{"compound": "diamond cubic Si", "space_group": "Fd-3m", "system": "interstitial Tc, charge 0, spin 1/2, about D2d symmetry, nucleus: Si with 4 Si at 2.35 to 2.36 Å, 4.52 Å from the atom with the most spin, mean of 8 alike", "method": "DD-PBE0 on HSE06 geometries", "remark": "sensitive to the k-mesh", "integrated spin magnetization in the atom's Voronoi volume [electrons]": 0.008}